At the DFT-r2SCAN level, BaMgAgAl intermetallic [R3m, No. 160] shows a barium 5d density of states at the Fermi energy per eV per barium atom of 1.14, a silver 4d density of states at the Fermi energy per eV per silver atom of 0.046 and an aluminum 3p density of states at the Fermi energy per eV per aluminum atom of 0.58.

According to DFT-r2SCAN, CrCoRuSi (chromium cobalt ruthenium silicide) [F-43m, No. 216] has a chromium 3d density of states at the Fermi energy per eV per chromium atom of 0.89, a cobalt 3d density of states at the Fermi energy per eV per cobalt atom of 0.22, a ruthenium 4d density of states at the Fermi energy per eV per ruthenium atom of 0.62 and a silicon 3p density of states at the Fermi energy per eV per silicon atom of 0.17.

At the r2SCAN+rVV10 level, AuBiSb<sub>2</sub> (gold bismuth antimonide) [C2/m, No. 12] shows a gold 5d density of states at the Fermi energy per eV per gold atom of 0.11, a bismuth 6s density of states at the Fermi energy per eV per bismuth atom of 0.019, a bismuth 6p density of states at the Fermi energy per eV per bismuth atom of 0.77, an antimony 5s density of states at the Fermi energy per eV per antimony atom of 0.042 and an antimony 5p density of states at the Fermi energy per eV per antimony atom of 0.24.

At the r2SCAN+rVV10 level, Sr<sub>2</sub>C<sub>2</sub>I [P-1, No. 2] shows a strontium 4d density of states at the Fermi energy per eV per strontium atom of 0.36, a carbon 2p density of states at the Fermi energy per eV per carbon atom of 0.20 and an iodine 5p density of states at the Fermi energy per eV per iodine atom of 0.023.